Formula; Symmetry; Case; Theory; Remark; Result
PbN2S2; P212121; Se substituting for S (1-fold site), 1 in 16; DFT-LDA; -; energy of substitution 0.37 eV
At₂BrCl₅; Cm; -; r2SCAN+D3(BJ); doubtful: it relaxed to a cell whose proportions differ from the given one's by over 8%; "hole effective mass m_h* harmonically averaged over directions 1.202 m0; VRH shear modulus G 3.90 GPa; polycrystalline Young's modulus (Hill) 10.54 GPa; ω_max(Γ) of the simulation cell 314.5 cm^-1; VRH Poisson's ratio 0.352"
ScRhCu4; F-43m; neutral Sc-on-Rh antisite, 24-atom cell, from the pure elements; HSE06 hybrid DFT; doubtful: it includes the strain energy of another functional's geometry; energy of formation 0.70 eV
(010) Ga₅P₃Sb₂ surface; Imm2; 10.1 Å thick; MS-B86bl; -; ionization potential (IP) 4.61 eV
Hf4MnFe3; P4/mmm; -; PBEsol+DMFT; -; "maximum long-time d-shell magnetic moment in the paramagnetic phase 0.519 μ_B; largest equal-time local magnetic moment of any d shell 1.895 μ_B; ratio of the quasiparticle effective mass to the band mass 1.439"
Ti₆PtAu; Pm-3; neutral Ti-on-Au antisite, 32-atom supercell, elemental reference states; PET-OMAD-S (machine-learned potential); -; energy of formation 1.99 eV
(11-20) Rb₂KAs surface; P6₃/mmc; 14.6 Å thick; HSE06 hybrid DFT; -; calculated band gap 0.25 eV
(100) Cd₂HgTe₃ surface; Pmn2₁; 4.6 Å thick; GAM; -; ionization potential (IP) 5.16 eV